DFT results

gaseous CuI2 (name: copper diiodide) was studied in r2SCAN-D4//ωB97X-D3(BJ) (remark: not checked against measurements; the double hybrid and the other functionals disagree; includes a large, rough spin-orbit shift; a ground state's spin is unsure), where its adiabatic ionization energy equals 8.86 eV.